{"compound": "Ga4As3N", "space_group": "P-43m", "method": "PBE", "mixing enthalpy with respect to F-43m GaN and F-43m GaAs [meV/atom]": 200}